| Crystal | Case | Method | Remark | Mean Ce Born charge Z* parallel to a [e] | Average Born effective charge of Ce along the b axis [e] | Mean Z*$_{cc}$(Ce) [e] | Mean O Born charge Z* parallel to a [e] | Average Born effective charge of O along the b axis [e] | Mean Z*$_{cc}$(O) [e] |
|---|---|---|---|---|---|---|---|---|---|
| perovskite SrTiO$_{3}$:Ce (1 Ce_Ti per 8 f.u.) | stress-free, space group R3, pseudocubic axes a ≤ b ≤ c | PBEsol on r2SCAN+rVV10 geometries | not checked against measurements | 5.95 | 5.95 | 5.95 | -2.89 | -2.89 | -2.89 |